Calculated properties

* Nb [Im-3m], F trapped at a vacancy, F next to 5 Nb, including the vacancy's formation, F taken from F2 gas: r2SCAN+rVV10 on rescaled r2SCAN geometries (remark: not checked against measurements) solution energy (without zero-point energy) -1.12 eV, solution energy (with zero-point energy from r2SCAN) -1.11 eV
* Ni3Si [Pm-3m], Y-for-Si substitution (YSi), rich limits from the elemental reference phases or the onset of spontaneous vacancy formation, neglecting secondary compound phases: PBEsol on r2SCAN geometries (remark: not checked against measurements) solution energy (Ni-rich, Y from bulk Y) 0.16 eV, solution energy (Si-rich, Y from bulk Y) 2.28 eV
* AlTi [P4/mmm], one He atom captured by the Ti monovacancy, He at Ti vacancy, 4 Ti and 8 Al neighbours, vacancy formation included, He gas and elemental Ti references: PBEsol on rescaled r2SCAN geometries (remark: not checked against measurements; run without spin, though r2SCAN would give the crystal moments) solution energy (without zero-point energy) 3.00 eV, solution energy (with zero-point energy from r2SCAN) 3.07 eV
* CoSi [P213], Br trapped at a vacancy of Si, Br next to 7 Co and 6 Si, including the vacancy's formation, Br taken from Br2 gas, removed Si referred to the pure element: RPBE on rescaled r2SCAN geometries (remark: not checked against measurements) solution energy (without zero-point energy) 5.36 eV, solution energy (with zero-point energy from r2SCAN) 5.39 eV
* additional lithium atom in the amorphous Ni50Zr50 matrix, largest interstitial voids as initial sites, relaxed, arithmetic mean over sites: RPBE on r2SCAN geometries (remark: not checked against measurements; a learned potential made the glass) solution energy (against bulk Li) 0.67 eV
* TaC [Fm-3m], Ga on C's site, rich limits set by the pure elements or spontaneous vacancies, ignoring other compounds: optB86b-vdW on r2SCAN geometries (remark: not checked against measurements) solution energy (Ta-rich, Ga from bulk Ga) 3.84 eV, solution energy (C-rich, Ga from bulk Ga) 4.43 eV
* CoSi2 [Fm-3m], Nb on Si's site, rich limits set by the pure elements or spontaneous vacancies, ignoring other compounds: RPBE on r2SCAN geometries (remark: not checked against measurements) solution energy (Co-rich, Nb from bulk Nb) -0.19 eV, solution energy (Si-rich, Nb from bulk Nb) 0.43 eV
* Si2Ti [Cmcm], one P atom captured by the Si monovacancy, lowest-energy Si site, P coordinated by 2 Si and 6 Ti, vacancy formation energy included, P referenced to P2 gas and Si to the pure element: DFT (r2SCAN) (remark: not checked against measurements) solution energy (without zero-point energy) -1.03 eV, solution energy (with zero-point energy) -1.00 eV
* Si2Ta [P6_222], Pd-for-Si substitution (PdSi), rich limits from the elemental reference phases or the onset of spontaneous vacancy formation, neglecting secondary compound phases: RPBE on r2SCAN geometries (remark: not checked against measurements) solution energy (Ta-rich, Pd from bulk Pd) -0.10 eV, solution energy (Si-rich, Pd from bulk Pd) 0.57 eV
* ZrB2 [P6/mmm], interstitial Au: DFT (r2SCAN) (remark: not checked against measurements; may not be converged with the cell's size; it pushes an atom of B off its site) solution energy (against bulk Au) 8.85 eV
* an extra Ru atom in amorphous MgAl2O4, charge 0, mean over cells' lowest sites: DD-PBE0 on r2SCAN geometries (remark: not checked against measurements; a learned potential made the glass) solution energy (against a free Ru atom) -1.18 eV
* Al2Pt [Fm-3m], one P atom captured by the Pt monovacancy, P coordinated by 8 Al, vacancy formation energy included, P referenced to P2 gas and removed Pt to elemental Pt: DFT (r2SCAN) (remark: not checked against measurements) solution energy (without zero-point energy) 0.26 eV, solution energy (with zero-point energy) 0.28 eV
* NTi2 [P4_2/mnm], Sb interstitial defect (Sb(i)): PBEsol on r2SCAN geometries (remark: not checked against measurements) solution energy (against bulk Sb) 5.65 eV
* Si2Zr [Cmcm], Be-for-Zr substitution (BeZr): optB86b-vdW on r2SCAN geometries (remark: not checked against measurements) solution energy (against bulk Be and bulk Zr) 4.16 eV
* an extra Ti atom in amorphous HfAl2O5, charge +2, Fermi level at mid-gap, mean over cells' lowest sites: r2SCAN+rVV10 on r2SCAN geometries (remark: not checked against measurements; a learned potential made the glass; the glass settled further in some cells) solution energy (against bulk Ti) -1.55 eV, solution energy (against a free Ti atom) -6.43 eV
* HfN [Fm-3m], interstitial Mg: optB86b-vdW on r2SCAN geometries (remark: not checked against measurements) solution energy (against bulk Mg) 9.54 eV